DFT results

Q: What does rev-vdW-DF2 give for a Br-for-S substitution in rhombohedral Cd2SSe (space group R3m) (+0.5% biaxial strain in the (0001) plane (cubic {111}), 1 in 7 substituted)?
A: The calculated largest gap near EF is 0.482 eV and the calculated HOMO-LUMO energy gap ΔEHL is 0.000 eV.